DFT (r2SCAN) predicts that MnInTiS3 in Cmcm, No. 63 has a zz component of the Mn electric-field-gradient tensor in its principal axis system of -6.52 ×10²¹ V/m², an asymmetry parameter of the electric field gradient at Mn of 0.17, a magnitude of e²qQ/h at the Mn site of 52.0 MHz, a highest pure quadrupole resonance frequency of manganese of 15.5 MHz, a zz component of the In electric-field-gradient tensor in its principal axis system of -4.39 ×10²¹ V/m² and an asymmetry parameter of the electric field gradient at In of 0.21.
DFT (r2SCAN) predicts that VNi9Al2 in P4/mmm, No. 123 has an optical reflectivity R at 450 nm of 65 %, an optical reflectivity R at 550 nm of 68 %, an optical reflectivity R at 633 nm of 68 % and an optical reflectivity R at 650 nm of 69 %.
DFT (r2SCAN) gives TaPd2Au2 in C2/m, No. 12 (remark: metallic, and in good metals electrons carry most of the heat) a bulk-to-shear modulus ratio of 2.72, a longitudinal elastic wave velocity (v_l) of 4.34 km s⁻¹, a transverse wave speed c_T of 2.16 km s⁻¹, an average sound speed v_avg of 2.42 km s⁻¹, a T_Debye of 285 K and a minimum lattice thermal conductivity κ_min of 0.76 W/mK.
r2SCAN shifted to the HSE06 gap gives K3TmSb2O6 in P-3m1, No. 164 a long-wavelength limit of the optical refractive index n_∞ of 1.86, an ε_∞ of 3.45, a real part of the complex refractive index at 589 nm of 1.91, a long-wavelength birefringence of 0.078, a 589 nm birefringence of 0.098 and an Abbe number of 21.
r2SCAN+U gives KMnCmWO6 in P21 a hole mass along the b-axis of 2.0 m₀ and a hole effective mass along the a axis of 2.1 m₀.
DFT (r2SCAN) predicts that MgRhIn4 in I4/mcm, No. 140 has a zz component of the In electric-field-gradient tensor in its principal axis system of -10.2 ×10²¹ V/m², an asymmetry parameter of the electric field gradient at In of 0.79, a magnitude of e²qQ/h at the In site of 191 MHz and a highest pure quadrupole resonance frequency of indium of 30.1 MHz.
DFT (r2SCAN) predicts that YCu2GaGe in P4/nmm, No. 129 has an elastic tensor component C11 of 199 GPa, an elastic tensor component C12 of 43.7 GPa, an elastic tensor component C13 of 85.1 GPa, an elastic tensor component C33 of 167 GPa, an elastic tensor component C44 of 64.2 GPa and an elastic tensor component C66 of 53.0 GPa.
DFT (r2SCAN) gives Sc2InN in P63/mmc a volume per atom of 17.1 A^3/atom.